## ordered Mg₁.₅Zn₀.₅OS (C2)
MACE-MPA-0 (machine-learned potential) results
shear modulus (Hill average): 25.64 GPa
Young's modulus (Hill average): 68.90 GPa
highest zone-centre vibration of the computed cell: 433.4 cm⁻¹
energy of mixing from Zn2OS and Mg2OS in the I-42d structure: -3.336 meV/atom
Poisson's ratio (Hill average): 0.344
longitudinal speed of sound in a polycrystal: 6.079 km/s

## TaWTiRu (F4̄3m)
PET-OMAD-S (machine-learned potential) results
shear modulus (Hill average): 81.17 GPa
Young's modulus (Hill average): 217.5 GPa
elastic constant C11: 348.9 GPa
elastic constant C12: 165.5 GPa
elastic constant C44: 74.83 GPa
Poisson's ratio (Hill average): 0.340

## BaMgIn₂ (Fm3̄m)
PBEsol results
shear modulus (Hill average): 6.26 GPa
Young's modulus (Hill average): 17.72 GPa
elastic constant C11: 53.97 GPa
elastic constant C12: 25.90 GPa
elastic constant C44: 3.39 GPa
Poisson's ratio (Hill average): 0.416

## Zr6InGa (Pm-3)
SevenNet-l3i5 (machine-learned potential) results
shear modulus (Hill average): 23.72 GPa
Young's modulus (Hill average): 65.22 GPa
elastic constant C11: 135.2 GPa
elastic constant C12: 62.46 GPa
elastic constant C44: 17.71 GPa
Poisson's ratio (Hill average): 0.375

## CaNbOsGa (F4̄3m)
PET-MAD-S 1.6+D3(BJ) (machine-learned potential) results
shear modulus (Hill average): 47.82 GPa
Young's modulus (Hill average): 130.6 GPa
elastic constant C11: 215.1 GPa
elastic constant C12: 134.8 GPa
elastic constant C44: 53.72 GPa
Poisson's ratio (Hill average): 0.365

## Ga₃BAs₂Sb₂ (Pmm2)
PET-OMAD-S (machine-learned potential) results
shear modulus (Hill average): 36.36 GPa
Young's modulus (Hill average): 91.97 GPa
Poisson's ratio (Hill average): 0.265
Vickers hardness (empirical estimate): 5.491 GPa
longitudinal speed of sound in a polycrystal: 4.507 km/s
transverse speed of sound in a polycrystal: 2.550 km/s

## Ba3NF3 (P21/m)
PET-MAD-S 1.6 (machine-learned potential) results
shear modulus (Hill average): 22.83 GPa
Young's modulus (Hill average): 58.72 GPa
Poisson's ratio (Hill average): 0.286
longitudinal speed of sound in a polycrystal: 3.907 km/s
transverse speed of sound in a polycrystal: 2.139 km/s
elastic Debye temperature: 249.8 K

## Ga₂TaAsO₈ (Cmmm)
SevenNet-l3i5 (machine-learned potential) results
shear modulus (Hill average): 93.36 GPa
Young's modulus (Hill average): 238.0 GPa
Poisson's ratio (Hill average): 0.275
longitudinal speed of sound in a polycrystal: 6.660 km/s
transverse speed of sound in a polycrystal: 3.711 km/s
elastic Debye temperature: 558.6 K